Simulation summary

Q: What does revTPSS give for the Hf-Fe-Co-Ga compound HfFeCoGa [F-43m]?
A: The density of states N(E) averaged over approximately EF ± 0.2 eV is 0.144 states/eV per atom.